Calculated properties

SrPb2NpO8 (space group No. 65) was studied in r2SCAN meta-GGA, where its c-axis electron effective mass equals 0.43 m_e, its electron mass parallel to the b-axis equals 1.1 m_e and its electron effective mass along [100] equals 1.8 m_e. Within r2SCAN+U, Cs2Fe(CO3)2 (space group No. 12) is found to have an electron mass parallel to the b-axis of 2.5 m_e. Within r2SCAN+rVV10, AuI3 (space group No. 2) is found to have an electron effective mass at 12° from [101] of 0.27 m_e and an electron effective mass at 4° from [1−10] of 0.45 m_e. Cu2O(SeO4) (space group C2/m) was studied in r2SCAN meta-GGA, where its electron mass parallel to the b-axis equals 5.2 m_e, its electron effective mass at 4° from [101] equals 7.6 m_e and its electron effective mass at 8° from [10−1] equals 36 m_e. Within r2SCAN meta-GGA, La2BeGa2O7 (space group No. 113) is found to have an effective mass of electrons in the (001) plane of 0.51 m_e and a c-axis electron effective mass of 0.54 m_e. Within r2SCAN meta-GGA, Y6Ge3S14 (space group No. 143) is found to have an effective mass of electrons in the (001) plane of 2.5 m_e and a c-axis electron effective mass of 0.43 m_e. Within r2SCAN meta-GGA, Ag2MoO4 (space group No. 8) is found to have an electron effective mass at 14° from the normal to the ab plane of 0.64 m_e, an electron mass parallel to the b-axis of 1.1 m_e and an electron m* at 14° relative to the a axis of 1.3 m_e. Within r2SCAN+rVV10, C12H11NO3 (space group P-1) is found to have an electron effective mass at 7° from [1−1−1] of 4.0 m_e, an electron effective mass at 6° from [110] of 7.3 m_e and an electron effective mass at 10° from [1−11] of 12 m_e. Ag2CrO5 (space group No. 15) was studied in r2SCAN meta-GGA, where its electron m* at 12° relative to the a axis equals 2.2 m_e, its electron effective mass at 12° from the normal to the ab plane equals 7.0 m_e and its electron mass parallel to the b-axis equals 7.8 m_e. BaEu(OH)2Cl2 (space group P3m1) was studied in r2SCAN meta-GGA, where its effective mass of electrons in the (001) plane equals 0.43 m_e and its c-axis electron effective mass equals 0.45 m_e. Within r2SCAN+rVV10, C6H3KN2O4 (space group Cc) is found to have a CB effective mass me* at 12° from the a* direction of 1.0 m_e, an electron effective mass at 12° from the c axis of 3.7 m_e and an electron mass parallel to the b-axis of 12 m_e. RbInH2 (space group No. 62) was studied in r2SCAN meta-GGA, where its electron mass parallel to the b-axis equals 0.090 m_e, its c-axis electron effective mass equals 2.9 m_e and its electron effective mass along [100] equals 4.0 m_e. TlBO2 (space group No. 76) was studied in r2SCAN meta-GGA, where its effective mass of electrons in the (001) plane equals 1.4 m_e and its c-axis electron effective mass equals 0.96 m_e. Within r2SCAN meta-GGA, Mg3TcH7 (space group No. 194) is found to have an effective mass of electrons in the (001) plane of 1.1 m_e and a c-axis electron effective mass of 1.4 m_e. Rb7Au3O2 (space group I4/mmm) was studied in r2SCAN meta-GGA, where its effective mass of electrons in the (001) plane equals 0.38 m_e and its c-axis electron effective mass equals 17 m_e. Within r2SCAN meta-GGA, ternary skutterudite Ge3Ir2S3 (space group R-3) is found to have an effective mass of electrons in the (001) plane of 3.1 m_e and a c-axis electron effective mass of 1.0 m_e.